Calculations on zirconium tin germanide (ZrSnGe) (P2_1/m, monoclinic) with r²SCAN yield a formation energy from the elements of -0.48 eV atom⁻¹.
With r²SCAN, we obtain for magnesium beryllium oxide (MgBeO2) (Pmn2_1, orthorhombic) a net magnetization of 0.00 Bohr magnetons per atom.